{"compound": "tetragonal Sc2GaAlN4", "space_group": "P4/mmm", "system": "at 4.5 GPa", "method": "HSE06", "volume change [%]": -1.891}
{"compound": "MgZnS2", "space_group": "I-42d", "system": "at 1 GPa", "method": "r2SCAN", "volume change [%]": -1.405}